Computed values

tetradymite Bi2Te2S by r²SCAN+rVV10 → bulk modulus 30 GPa
BiCuSe (Pmn21) by DFT-r2SCAN → bulk modulus 71 GPa
Y6Ir5 (Immm) by r²SCAN+rVV10 → bulk modulus 121 GPa
Ca2NdNbO6 (Pc) by DFT-r2SCAN → bulk modulus 141 GPa
RuRh4 (R-3m) by DFT-r2SCAN → bulk modulus 293 GPa
TiV2O6 (P42/mnm) by r²SCAN+U → bulk modulus 254 GPa
CaCdF4 (P4/mmm) by r²SCAN+rVV10 → bulk modulus 105 GPa
LiRuF6 (R-3) by DFT-r2SCAN → bulk modulus 19 GPa
Rb2BaO2 (Pbcn) by DFT-r2SCAN → bulk modulus 27 GPa
Mg5O2(AsO4)2 (P-1) by r²SCAN+U → bulk modulus 68 GPa
hafnium(IV) oxide (HfO2) (Pca21) by r²SCAN+rVV10 → bulk modulus 229 GPa [expt.: HfO2 (PbCl2 type, Pnma): bulk modulus = 340 GPa]
SrMgCl4 (P2/c) by DFT-r2SCAN → bulk modulus 34 GPa